Calculated properties

Within DFT-PBE, ZrMoN2 (P-6m2) is found to have a c13 of 124.5 GPa, a c33 of 503.3 GPa and a c44 of 75.66 GPa.
Within DFT-PBE, WHfN2 (P-6m2) is found to have a c13 of 151.7 GPa, a c33 of 602.2 GPa, a c44 of 183.8 GPa, a Poisson's ratio (Voigt–Reuss–Hill average) of 0.233, a longitudinal acoustic velocity (polycrystalline average) of 6.190 km s⁻¹ and a polycrystalline transverse sound velocity of 3.654 km s⁻¹.
Within DFT-PBE, ordered AlP0.6As0.4 (R3m) is found to have a c13 of 38.21 GPa, a c33 of 152.2 GPa, a c44 of 38.86 GPa, a Poisson's ratio (Voigt–Reuss–Hill average) of 0.258, a hardness (Vickers, empirical estimate) of 6.653 GPa and a longitudinal acoustic velocity (polycrystalline average) of 6.862 km s⁻¹.
Y2CoAgSb2 (R3m) was studied in DFT-PBEsol, where its c13 equals 60.48 GPa, its c33 equals 149.3 GPa, its c44 equals 54.30 GPa and its Poisson's ratio (Voigt–Reuss–Hill average) equals 0.276.
Al2Ga3InP6 (P3m1) was studied in DFT-PBE, where its c13 equals 33.81 GPa, its c33 equals 163.7 GPa, its c44 equals 35.95 GPa, its Poisson's ratio (Voigt–Reuss–Hill average) equals 0.253 and its hardness (Vickers, empirical estimate) equals 6.666 GPa.
Within PBE+D3(BJ), In2Ga2SSe3 (P3m1) is found to have a c13 of 11.23 GPa, a c33 of 37.93 GPa and a c44 of 8.49 GPa.
Within DFT-PBE, ordered Sc0.5In0.5N (R-3m) is found to have a c13 of 88.10 GPa, a c33 of 338.9 GPa and a c44 of 76.52 GPa.
AlInO3 (R3c) was studied in DFT-PBEsol, where its c13 equals 92.40 GPa, its c33 equals 251.1 GPa and its c44 equals 93.66 GPa.